Calculated properties

HfSiO4 [I41/amd], La on Hf's site, net spin 1 μB at charge 0 and 0 μB at charge -1; HISS; mass-weighted displacement ΔQ between the charge states (0/-1) 3.86 amu^½ Å; largest displacement of an atom between the charge states (0/-1) 0.41 Å